CsBiZnTe3 [Cmcm] by r2SCAN+rVV10 -> volumetric mass density 6.02 g cm⁻³, ΔE vs. competing phases 1 meV per atom, energy of cohesion 2.77 eV atom⁻¹
GeSb$_{2}$S$_{4}$ [No. 160] by r2SCAN+rVV10 -> volumetric mass density 4.52 g cm⁻³, ΔE vs. competing phases 116 meV per atom, energy of cohesion 3.34 eV atom⁻¹
NiGeTeO$_{6}$ [No. 149] by r2SCAN+U -> volumetric mass density 6.18 g cm⁻³, ΔE vs. competing phases 19 meV per atom
ZrSeS [No. 156] by r2SCAN+D4 -> volumetric mass density 4.54 g cm⁻³, ΔE vs. competing phases 0 meV per atom
defect chalcopyrite HgGa2Se4 [I-4] by r2SCAN -> volumetric mass density 5.95 g cm⁻³, ΔE vs. competing phases -31 meV per atom, energy of cohesion 2.93 eV atom⁻¹ [expt.: density = 6.1 g/cm³ (direct experimental density, not x-ray)]
BiAl(BO3)2 [R-3] by r2SCAN -> volumetric mass density 5.76 g cm⁻³, ΔE vs. competing phases 3 meV per atom, energy of cohesion 6.01 eV atom⁻¹
GdMgScO$_{4}$ [No. 62] by r2SCAN -> volumetric mass density 5.97 g cm⁻³, ΔE vs. competing phases 75 meV per atom, energy of cohesion 6.51 eV atom⁻¹
ordered Ga$_{0.75}$Al$_{0.25}$N [No. 6] by r2SCAN -> volumetric mass density 5.45 g cm⁻³, ΔE vs. competing phases 4 meV per atom, energy of cohesion 4.80 eV atom⁻¹
CsHoTe$_{2}$ [No. 194] by r2SCAN+rVV10 -> volumetric mass density 6.00 g cm⁻³, ΔE vs. competing phases -84 meV per atom
ScCrOS$_{2}$ [No. 62] by r2SCAN -> volumetric mass density 3.79 g cm⁻³, ΔE vs. competing phases 124 meV per atom, energy of cohesion 5.32 eV atom⁻¹
ordered Mg$_{0.5}$Hg$_{0.5}$Se [No. 31] by r2SCAN+rVV10 -> volumetric mass density 5.79 g cm⁻³, ΔE vs. competing phases 35 meV per atom, energy of cohesion 2.82 eV atom⁻¹
HoAgS$_{2}$ [No. 96] by r2SCANh -> volumetric mass density 6.27 g cm⁻³, ΔE vs. competing phases -17 meV per atom
tenorite (CuO) by r2SCAN+U -> volumetric mass density 6.22 g cm⁻³, ΔE vs. competing phases 9 meV per atom [expt.: density = 6.5 g/cm³ (298 K)]
SrZnO2 [Pnma] by r2SCAN -> volumetric mass density 5.58 g cm⁻³, ΔE vs. competing phases -13 meV per atom, energy of cohesion 4.54 eV atom⁻¹
1T-TiTe$_{2}$ [No. 164] by rev-vdW-DF2 -> volumetric mass density 6.32 g cm⁻³, ΔE vs. competing phases -29 meV per atom, electronic DOS g(E$_{F}$) 0.51 per eV per atom [expt.: density = 6.28 g/cm³]
Mg$_{2}$HgTe$_{3}$ [No. 9] by r2SCAN+rVV10 -> volumetric mass density 5.17 g cm⁻³, ΔE vs. competing phases 12 meV per atom, energy of cohesion 2.71 eV atom⁻¹